Simulation summary

ωB97M-V/SMD//B3LYP-D4 with no outer waters predicts that [Al(C10H12N2O8)]− in water (distorted octahedral, singlet, ligand bound by 2 amine N and 4 carboxyl O; ligand, in any protonation state: ethylenediaminetetraacetate) has an orbital energy of the HOMO of -10.008 eV, an E_LUMO (possibly a diffuse state) of 0.819 eV, an implicit-solvent free energy of solvation of -323.6 kJ mol⁻¹ and a μ about the COM of 19.77 D. LAK + Boltzmann transport predicts that Pd-terminated Fe2P-type Pd2Si(11-20) with a flat, clean surface (cut with its top layer 0.69 Å above the next (Si) layer, primitive surface cell) (remark: the same calculation in r2SCAN missed its lab check on pure metals) has a 1 − p, with p the Fuchs specularity parameter (0 for specular reflection) of 0.266, a dρ/d(1/t) per surface in the thick-film limit, averaged over transport directions of 8.60 μΩ cm nm, an excess resistivity × film thickness per surface, thick-film limit, for current flow along [0001] of 5.96 μΩ cm nm, an excess resistivity × film thickness per surface, thick-film limit, for current flow along [1-100] of 11.23 μΩ cm nm, a drift-momentum loss fraction 1 − p on electron scattering, as calculated before relaxation (specular = 0) of 0.285 and a resistivity increase due to surface scattering times film thickness, per surface, for thick films with specularity set to zero of 32.34 μΩ cm nm. optB88-vdW//rev-vdW-DF2 predicts that the step H2O* + Cl* → HCl* + OH* on the Si-terminated (112) facet of the tetragonal phase of MoSi2 (remark: the same calculation in rev-vdW-DF2 missed its lab check; a lower minimum lies just before the saddle; the top lies below the separated reactants or products) has an E_act vs. separately adsorbed reactants of 0.26 eV. LAK on r2SCAN geometries predicts that InGaZnO4:F (R3m, 2.78% substitution on the O site, [F] = 1.4×10²¹ cm⁻³) (crystal with Ga and Zn in separate layers, periodic array of neutral dopants, site beside 1 Ga and 3 Zn, at the undoped r2SCAN lattice, site symmetry m, no spin-orbit coupling) (remark: the same calculation in HSE06 missed its lab check; another form is close in energy, and other methods may prefer it) has a Fermi energy EF above the valence-band maximum (VBM) of 3.317 eV, a shift of the absorption edge to higher energy of 1.350 eV, an electron optical mass of 0.466 m_e and a Drude plasma frequency of 2.01 eV. r2SCAN+rVV10 gives Sc substituting for Al paired with O substituting for N at the 180° domain wall on (21-30) in wurtzite AlN (IDB*-type boundary kinked every 2½ cells, advancing by displacement of its kinks, defect in the +1 charge state occupying (0.333, 0.667, 0) and (0.333, 0.667, 0.5) of the non-polar parent structure's cell, 82 Å² of wall per defect) a shortest Sc bond length at the most stable site at the domain wall of 2.00 Å, a Bader partial charge of the scandium atom at its most favorable site at the domain wall of 1.91 e, a shortest O bond length at the most stable site at the domain wall of 1.90 Å, a Bader partial charge of the oxygen atom at its most favorable site at the domain wall of -1.74 e, a shortest scandium bond in the energetically preferred domain of 2.01 Å and an AIM charge of Sc (Bader partitioning) in the domain of lowest energy of 1.90 e. DFT-PBEsol gives the band of the Si-O stretch of OH bonded to Hf and Si (mixed with the motion of the slab's own bonds; one mode per cell) at the reacting site after the step O-HfCl3* + H2S → O-HfCl2(SH)* + HCl (earlier: HfCl4 binds at O-H and loses Cl as HCl) on α-cristobalite SiO2(101) slab bearing 4.9 single silanols (≡Si-OH) per square nanometer of surface (1.6 nm² per periodic cell) (remark: such values missed their lab check in r2SCAN+rVV10; the product may have lower forms) a harmonic wavenumber of 805 cm⁻¹. DFT-PBEsol gives (Zn, Si) co-doped layered hexagonal GaN with 16.7% Zn and 16.7% Si on the cation sites, layers held flat (no applied stress, one SQS realization with cell contents Ga32Zn8Si8N48) (remark: not checked against measurements) a unit-cell parameter a of 3.281 Å and a c lattice parameter of 4.660 Å. HSE06 ΔSCF on r2SCAN geometries predicts that Y on Si's site in diamond cubic Si [Fd-3m] (charge -1, atom: Si with 3 Si at 2.33 to 2.34 Å and 1 Y at 2.78 Å, 2.8 Å from the defect) (remark: such values missed their lab check; one k-point can split like atoms by about 0.3 eV; the frozen core may make Si's shifts 10 to 20% too large) has a change in silicon 2p binding energy from its perfect-crystal value of -1.08 eV.